Task: estimate the r2SCAN+rVV10 result for silver lead protactinium sulfide (AgPb2PaS5) in Cmc2_1, orthorhombic.
Answer: electron mass (along a) 4.0 m_e, electron mass (along c) 12 m_e and electron mass (along b) 31 m_e